DFT results

crystal, symmetry, case, functional, remark, energy change of the overall reaction per etched atom [eV]
LaF3(0001), -, "reaction La* + 3 F* + 3 Sn(acac)2(g) → La vacancy + La(acac)3(g) + 3 SnF(acac)(g) at a top La atom (originally bonded to 9 F), 1.33 nm² cell", r2SCAN+rVV10, this method missed its lab check on which materials etch, 4.98
amorphous Al2O3 with 7.2 F per nm², -, "reaction Al* + 3 F* + 2 Si(CH3)3(OCH3)(g) → Al vacancy + AlF(OCH3)2(g) + 2 SiF(CH3)3(g) at a top Al atom (originally bonded to 2 O and 2 F), 1.11 nm² cell", ωB97M-V//r2SCAN+rVV10, "r2SCAN+rVV10 missed its lab check on which materials etch; one patch of a glass that a learned potential made; the surface is metastable, as it has a lower form", 3.09
amorphous AlF3 model, -, "reaction Al* + 3 F* + 2 SiCl4(g) → Al vacancy + AlFCl2(g) + 2 SiFCl3(g) at a top Al atom (originally bonded to 5 F), 1.39 nm² cell", r2SCAN+rVV10, this method missed its lab check on which materials etch; one site of one small amorphous model, 3.74
Cl-terminated (-111) surface of monoclinic HfO2 with 9.2 Cl atoms per nm², -, "reaction Hf* + 4 Cl* + 2 H2(g) → Hf vacancy + HfH2Cl2(g) + 2 HCl(g) at a top Hf atom (originally bonded to 4 O and 3 Cl), 1.31 nm² cell", RPBE//r2SCAN+rVV10, r2SCAN+rVV10 missed its lab check on which materials etch; includes the strain of a crowded layer; may include a rearrangement of the surface, 1.38
ZnF2 (bulk), P42/mnm, etch reaction ZnF2(s) + 2 HI(g) → ZnI2(g) + 2 HF(g), RPBE//r2SCAN+rVV10, only r2SCAN+rVV10 has a lab check's verdict, -0.47
amorphous AlOF, -, "reaction Al* + 3 F* + 3 Hacac(g) → Al vacancy + Al(acac)3(g) + 3 HF(g) at a top Al atom (originally bonded to 4 F and 2 O), in a rebuilt form of the surface, 1.39 nm² cell", ωB97M-V//r2SCAN+rVV10, r2SCAN+rVV10 missed its lab check on which materials etch; one site of one small amorphous model, 4.06
InF3(01-12), -, "reaction In* + 3 F* + SiH4(g) → In vacancy + InHF2(g) + SiH3F(g) at a top In atom (originally bonded to 6 F), 1.17 nm² cell", RPBE//r2SCAN+rVV10, r2SCAN+rVV10 missed its lab check on which materials etch, 2.40
HfF4(100), -, "reaction Hf* + 4 F* + CH3CN(g) → Hf vacancy + HfF4(CH3CN)(g) at a top Hf atom (originally bonded to 6 F), 1.52 nm² cell", ωB97M-V//r2SCAN+rVV10, not checked against measurements, 2.85
ZrF4 (bulk), C2/c, etch reaction ZrF4(s) + 3 CH4(g) → ZrF(CH3)3(g) + 3 HF(g), ωB97M-V//r2SCAN+rVV10, only r2SCAN+rVV10 has a lab check's verdict, 9.90
GaF3 (bulk), R-3c, etch reaction GaF3(s) + 2 CH3OH(g) → GaF(OCH3)2(g) + 2 HF(g), HSE06-D3(BJ)//r2SCAN+rVV10, only r2SCAN+rVV10 has a lab check's verdict, 2.99
fluorinated w-ZnO(10-10) (11.9 F/nm²), -, "reaction Zn* + 2 F* + Al(CH3)3(g) → Zn vacancy + ZnF(CH3)(g) + AlF(CH3)2(g) at a top Zn atom (originally bonded to 4 F and 1 O), 1.34 nm² cell", r2SCAN+rVV10, "this method missed its lab check on which materials etch; the surface is metastable, as it has a lower form", 1.21
β-ZrF4 (-111) facet, -, "reaction Zr* + 4 F* + 3 Hacac(g) → Zr vacancy + ZrF(acac)3(g) + 3 HF(g) at a top Zr atom (originally bonded to 6 F), 1.80 nm² cell", r2SCAN+rVV10, this method missed its lab check on which materials etch, 2.54
"fluorinated β-Ga2O3(010), with 11.6 F per nm²", -, "reaction Ga* + 3 F* + 2 SiBr4(g) → Ga vacancy + GaFBr2(g) + 2 SiFBr3(g) at a top Ga atom (originally bonded to 3 F and 2 O), 1.37 nm² cell", HSE06-D3(BJ)//r2SCAN+rVV10, "r2SCAN+rVV10 missed its lab check on which materials etch; the surface is metastable, as it has a lower form", 2.31
ScF3 (bulk), Pm-3m, etch reaction ScF3(s) + HBr(g) → ScF2Br(g) + HF(g), RPBE//r2SCAN+rVV10, only r2SCAN+rVV10 has a lab check's verdict, 2.59
MgF2(110), -, "reaction Mg* + 2 F* + 2 pyridine(g) → Mg vacancy + MgF2(py)2(g) (py = pyridine) at a top Mg atom (originally bonded to 5 F), 1.58 nm² cell", RPBE//r2SCAN+rVV10, not checked against measurements, 2.46